Simulation summary

Within r2SCAN, SrRh2SiP (I4mm, No. 107) is found to have a real part of the dielectric function at 633 nm of 1.5 and an imaginary permittivity ε″ at 633 nm of 16.
Within r2SCAN, V4Ir2CN (P-3m1, No. 164) is found to have a real part of the dielectric function at 633 nm of -3.6 and an imaginary permittivity ε″ at 633 nm of 43.
Pd2IrTe4 (C2/m, No. 12) was studied in r2SCAN, where its real part of the dielectric function at 633 nm equals -4.5 and its imaginary permittivity ε″ at 633 nm equals 16.
CaZn5Ga2 (Immm, No. 71) was studied in r2SCAN, where its real part of the dielectric function at 633 nm equals -3.6 and its imaginary permittivity ε″ at 633 nm equals 24.
La5Si3C (P6_3/mcm, No. 193) was studied in r2SCAN, where its real part of the dielectric function at 633 nm equals 8.5 and its imaginary permittivity ε″ at 633 nm equals 16.
Within r2SCAN, Ru2GeP (P2_1/c, No. 14) is found to have a real part of the dielectric function at 633 nm of 15 and an imaginary permittivity ε″ at 633 nm of 14.
Within r2SCAN, Zr3Cu3Al2 (P-62m) is found to have a real part of the dielectric function at 633 nm of 5.5 and an imaginary permittivity ε″ at 633 nm of 21.
HoPdZn (P-62m, No. 189) was studied in r2SCAN, where its real part of the dielectric function at 633 nm equals -7.7 and its imaginary permittivity ε″ at 633 nm equals 12.
Within r2SCAN, MnRh (Pm-3m) is found to have a real part of the dielectric function at 633 nm of -2.4 and an imaginary permittivity ε″ at 633 nm of 27.
Within r2SCAN, ScZr2AlC (P4/mmm) is found to have a real part of the dielectric function at 633 nm of 18 and an imaginary permittivity ε″ at 633 nm of 19.
Ba2PdPt4As3 (P-4m2, No. 115) was studied in r2SCAN, where its real part of the dielectric function at 633 nm equals 1.3 and its imaginary permittivity ε″ at 633 nm equals 11.
YHfB4 (P6/mmm) was studied in r2SCAN, where its real part of the dielectric function at 633 nm equals 10 and its imaginary permittivity ε″ at 633 nm equals 8.9.
Within r2SCAN, NiCu4Al5 (C2/m) is found to have a real part of the dielectric function at 633 nm of 1.9 and an imaginary permittivity ε″ at 633 nm of 14.
Y3ScIr4 (P4/mmm, No. 123) was studied in r2SCAN, where its real part of the dielectric function at 633 nm equals -9.5 and its imaginary permittivity ε″ at 633 nm equals 11.
Sc4Pt3Zn (R-3m, No. 166) was studied in r2SCAN, where its real part of the dielectric function at 633 nm equals -5.5 and its imaginary permittivity ε″ at 633 nm equals 7.0.
Cu3Sn (Cmcm) was studied in r2SCAN, where its real part of the dielectric function at 633 nm equals -0.32 and its imaginary permittivity ε″ at 633 nm equals 16.
Within r2SCAN, YCuGa2 (Cmcm, No. 63) is found to have a real part of the dielectric function at 633 nm of 3.7 and an imaginary permittivity ε″ at 633 nm of 25.
Within r2SCAN, MgMnRuGa (F-43m, No. 216) is found to have a real part of the dielectric function at 633 nm of 3.0 and an imaginary permittivity ε″ at 633 nm of 23.
Within r2SCAN, Nb2Pd9Zn (P4/mmm) is found to have a real part of the dielectric function at 633 nm of 5.9 and an imaginary permittivity ε″ at 633 nm of 43.
Within r2SCAN, YNi3Ga2 (P6/mmm, No. 191) is found to have a real part of the dielectric function at 633 nm of -4.7 and an imaginary permittivity ε″ at 633 nm of 9.2.
Ba2AgSi3 (Fmmm, No. 69) was studied in r2SCAN, where its real part of the dielectric function at 633 nm equals 10 and its imaginary permittivity ε″ at 633 nm equals 11.
Hf2Ni2Pd (P4/mbm, No. 127) was studied in r2SCAN, where its real part of the dielectric function at 633 nm equals -1.6 and its imaginary permittivity ε″ at 633 nm equals 16.
Within r2SCAN, NbCoGa (P-62m, No. 189) is found to have a real part of the dielectric function at 633 nm of 13 and an imaginary permittivity ε″ at 633 nm of 33.
Mg3Pd2Ga3 (Cmcm, No. 63) was studied in r2SCAN, where its real part of the dielectric function at 633 nm equals -16 and its imaginary permittivity ε″ at 633 nm equals 12.
Sc6Ni2Pd (Immm) was studied in r2SCAN, where its real part of the dielectric function at 633 nm equals -1.5 and its imaginary permittivity ε″ at 633 nm equals 20.
NbRh5Zn2 (I4/mmm, No. 139) was studied in r2SCAN, where its real part of the dielectric function at 633 nm equals -0.76 and its imaginary permittivity ε″ at 633 nm equals 40.
Ca2MgAgN (P4/mmm) was studied in r2SCAN, where its real part of the dielectric function at 633 nm equals 3.3 and its imaginary permittivity ε″ at 633 nm equals 2.9.
Pd5Cd (Cmmm, No. 65) was studied in r2SCAN, where its real part of the dielectric function at 633 nm equals -12 and its imaginary permittivity ε″ at 633 nm equals 18.
NbMoGaC (P6_3mc, No. 186) was studied in r2SCAN, where its real part of the dielectric function at 633 nm equals 5.1 and its imaginary permittivity ε″ at 633 nm equals 14.
LaRhAl6 (P4/mmm, No. 123) was studied in r2SCAN, where its real part of the dielectric function at 633 nm equals -2.2 and its imaginary permittivity ε″ at 633 nm equals 21.
CsHg3F9 (P6/mmm, No. 191) was studied in r2SCAN, where its real part of the dielectric function at 633 nm equals 0.14 and its imaginary permittivity ε″ at 633 nm equals 0.19.
Au6Zn2Al (C2/m, No. 12) was studied in r2SCAN, where its real part of the dielectric function at 633 nm equals -15 and its imaginary permittivity ε″ at 633 nm equals 17.